Calculated properties

| Formula | Symmetry | Functional | ρ × λ (worst axis) [×10⁻¹⁶ Ω m²] |
|---|---|---|---|
| Ba3Pd3In | Cmcm, orthorhombic | r2SCAN meta-GGA | 41.6 |